Calculated properties

- (010) ZrTi₂Nb₆ surface in C2/m, 6.9 Å film: HSE12s work function φ 4.6 eV
- (100) Y₂Cu₂O₅ surface in C2/m, 5.7 Å film: PBEsol work function φ 5.1 eV
- (0001) FeCo₃Ni₃ surface in P6₃/m, 10.0 Å film: PBEsol work function φ 5.1 eV
- (100) BaGa surface in I4/mmm, 11.0 Å film: rVV10+SOC work function φ 3.3 eV